Crystal & Space group & Case & Theory & Remark & Result \\
\hline
monoclinic (P21/c) ZrO2 with Nd on 6.25% of the cation sites and compensating vacancies on 1.56% of the O sites & - & stress-free, one quasi-random Zr30Nd2O63 cell & r2SCAN+rVV10 & not checked against measurements & direction-averaged optical permittivity 4.85 \\
W & Im$\bar{3}$m & vacancy-trapped sulfur, equilibrated vacancies, P_S$_2$ = 1 bar, provided no compound phase forms & RPBE on rescaled r2SCAN geometries & not checked against measurements & log10 of the equilibrium concentration of dissolved S in atoms per host atom at 100 °C -31.2; log10 of the equilibrium concentration of dissolved S in atoms per host atom at 400 °C -18.9; log10 of the equilibrium concentration of dissolved S in atoms per host atom at 800 °C -13.1 \\
low-density a-InGaZnO$_4$ (ρ = 4.75 g/cm³) & - & O atom (neighbours Zn at 1.85 Å (which has 3 O), Ga at 1.90 Å (4 O), In at 2.12 Å (3 O); 2.68 Å from the defect) at an O vacancy (charge 0; the missing O was bonded to 2 In and 1 Zn; nearest metals In at 2.1 Å, In at 2.2 Å, Zn at 2.5 Å, Zn at 2.8 Å and Zn at 3.6 Å) & r2SCAN with half a core hole & such values missed their lab check; a learned potential made the glass & O K-edge absorption onset shift relative to the same atom without the defect -0.59 eV; O K-edge XAS spectral centroid relative to that of the same atom in the absence of the defect -0.35 eV \\
amorphous multicomponent oxide with In, Ga and Zn cations in a mole ratio of 2:1:2 & - & O atom (bonded to 2 In and 2 Zn at 1.96 to 2.25 Å), quenched, defect-free, sample ID 1 & LAK on r2SCAN geometries & such values missed their lab check; a learned potential made the glass & C_Q(¹⁷O) -2.53 MHz \\
Ni$_2$Al$_3$ & P$\bar{3}$m1 & random substitution of aluminum by nickel, 6.0 defects per 100 lattice sites, i.e. 10% of the Al sublattice, static lattice, directionally averaged & PBEsol + Kubo-Greenwood & not checked against measurements & electrical resistivity in the T → 0 limit 52.8 μΩ-cm; concentration-normalised residual resistivity of the defects 8.8 μΩ cm per % of sites \\
gas-phase H$_2$ activation by Ru(CO)$_3$ through oxidative addition to yield RuH$_2$(CO)$_3$ & - & - & ωB97M-V//ωB97X-D3(BJ) & - & Eckart κ(T) for the highest transition state at T = 100 °C 1; Eckart κ(T) for the highest transition state at T = 200 °C 1; Eckart κ(T) for the highest transition state at T = 300 °C 1; Eckart κ(T) for the highest transition state at T = 400 °C 1 \\
reaction Hf(N(CH3)2)2N* + H* → Hf(N(CH3)2)N* + HN(CH3)2* on Hf/N-terminated HfN(100) & - & - & harmonic transition-state theory on RPBE//rev-vdW-DF2 & the program warned about an electronic state; the saddle is only one stage's, and another may be higher; a much lower path may exist; DFT didn't follow the whole path & 200 °C forward rate constant per site at unit coverages, log10(k/s⁻¹) -14.6; 300 °C forward rate constant per site at unit coverages, log10(k/s⁻¹) -9.7; 400 °C forward rate constant per site at unit coverages, log10(k/s⁻¹) -6.3; log10 of the reverse rate constant in s⁻¹ at 300 °C, per site at unit coverages 3.3 \\
H-transfer step from adsorbed CHCHCCH$_2$O to the Ru(10$\bar{1}$1) surface, CHCHCCH$_2$O* → CCHCCH$_2$O* + H* & - & - & harmonic transition-state theory on r2SCAN+rVV10//rev-vdW-DF2 & the same calculation in rev-vdW-DF2 missed its lab check on barriers & log10 k$_f$(200 °C) in s⁻¹ 7.1; log10 k$_f$(300 °C) in s⁻¹ 8.2; log10 k$_f$(400 °C) in s⁻¹ 9.0; log10 of the reverse rate constant in s⁻¹ at 300 °C, per site at unit coverages 5.1 \\
amorphous multicomponent oxide with In, Ga and Zn cations in a mole ratio of 1:1:4 & - & H on metal at interstitial H (charge -1) & HSE06 on r2SCAN geometries & such values missed their lab check, which had only other elements; a learned potential made the glass; some sites include a lasting rearrangement of the glass; most sites probably have a lower form & arithmetic mean of the ²H C_Q magnitudes at 16 sites 0.062 MHz; minimum magnitude of the ²H quadrupolar coupling constant C_Q over 16 sites 0.033 MHz; maximum magnitude of the ²H quadrupolar coupling constant C_Q over 16 sites 0.084 MHz; site-to-site variation in the absolute ²H quadrupole coupling constant C_Q (1σ, 16 sites) 0.015 MHz; size of the quadrupole coupling C_Q of ²H (mean over the 3 sites where it's bonded to 1 In and 1 Zn) 0.058 MHz; size of the quadrupole coupling C_Q of ²H (mean over the 6 sites where it's bonded to 2 Zn) 0.054 MHz \\
polar orthorhombic (Pca21) Hf0.5Zr0.5O2 with Y on 6.25% of the cation sites, Ce on 3.12% of the cation sites and compensating vacancies on 1.56% of the O sites & - & stress-free, one quasi-random Zr15Hf14Y2CeO63 cell, uniform polarization reversal with oxygen crossing the cation planes, through Pbcm & r2SCAN+rVV10 & - & mean anion–cation relative displacement 0.719 angstrom; mean effective charge of an anion over its switching displacement -2.04 e \\
interstitial hydrogen near the interface between amorphous Al$_2$O$_3$ and the underlying amorphous InGaZn$_4$O$_7$ & - & 4.0 Å inside a-Al$_2$O$_3$ from interface 1, coordinated by 1 O (q = +1) or 2 Al (q = -1) & HISS & one site in one model; shallow levels aren't counted & q for E$_{VBM}$ ≤ E$_F$ ≤ E$_{CBM}$ in a-InGaZn$_4$O$_7$ 1 e \\
gaseous Ta(NEtMe)⁻ & - & anion of: (ethylmethylamido)tantalum & ωB97M-V//ωB97X-D3(BJ) & - & 2S+1 (ground state) 4 \\
the Σ39 (752)[-111] symmetric tilt grain boundary in fcc Ir & - & - & r2SCAN & - & nearest-neighbor Ir-Ir distance (shortest) 2.44 angstrom \\
hydroxylated monoclinic ZrO2(-111), with 4.5 bridging OH per nm² & - & reaction O-H* + Ru(PhEt)(Et-chd) → O-Ru(Et-chd)(PhEt·H)* (Ru(PhEt)(Et-chd) = (1-ethyl-1,4-cyclohexadiene)(ethylbenzene)ruthenium), 1.33 nm² cell & r2SCAN+rVV10 & not checked against measurements & ΔE$_{rxn}$ (separated reactants → adsorbed products) 0.00 eV \\
hydrogen-passivated germanium (110) surface outside the reaction site & - & reaction H2O(g) → OH* + H* (dissociative adsorption) at two bonded surface atoms (bare Ge and bare Ge), surface cell area 1.36 nm² & HSE06-D3(BJ)//r2SCAN+rVV10 with a CCSD(T) cluster correction & not checked against measurements & adsorption energy of the reactant before it reacts (negative values mean binding) -0.64 eV; energy of reaction, from isolated reactants to product -1.42 eV \\
HF-induced splitting of Si(OSiH$_3$)(OH)$_2$-OSiH$_3$ (SiO$_2$ model cluster) at its Si–O bond under aqueous conditions & - & 1 further explicit water, etchant at 1 mol/L, associative path & ωB97M-V/SMD//B3LYP-D4 & this method missed its lab check & gas-phase electronic energy term in the Gibbs free energy barrier ΔG‡ at 25 °C 19.4 kJ/mol; continuum solvation contribution to the Gibbs energy of activation at 25 °C -0.7 kJ/mol; ΔZPVE term in ΔG‡ (25 °C) 8.3 kJ/mol; ΔH‡_thermal (25 °C, excl. ZPE) -4.1 kJ/mol; entropic component of the activation free energy (−TΔS, 25 °C) 54.7 kJ/mol \\